Computed values

Calculations on the reactant complex of the gas-phase protolysis ScCp2Cl + N2H4 → Sc(NH2NH)CpCl + CpH (singlet) with ωB97X-D3(BJ) yield a Sc-C distance (bond that the reaction breaks) of 2.46 Å, a Sc-C Mayer bond order (bond that the reaction breaks) of 1.76, a H-N distance (bond that the reaction breaks) of 1.02 Å, a H-N Mayer bond order (bond that the reaction breaks) of 0.94, a Sc-N distance (bond that the reaction forms) of 2.34 Å and a Sc-N Mayer bond order (bond that the reaction forms) of 0.46.

With ωB97X-D3(BJ), we obtain for the gas-phase protolysis ScCp2Cl + HI → ScCpClI + CpH a Sc-C distance (reacting bond in the first reactant) of 2.44 Å, a Sc-C Mayer bond order (reacting bond in the first reactant) of 1.82, a Hirshfeld charge on the Sc in the first reactant of 0.44 e, a H-I distance (reacting bond in the second reactant) of 1.61 Å and a H-I Mayer bond order (reacting bond in the second reactant) of 0.99.

With ωB97X-D3(BJ), we obtain for gaseous ScEt2(NH2) (name: amidodiethylscandium) a Sc-C distance (center to ligand) of 2.170 Å, a Sc-N distance of 1.999 Å, a C-Sc-C angle of 122 degrees and a C-Sc-N angle of 119 degrees.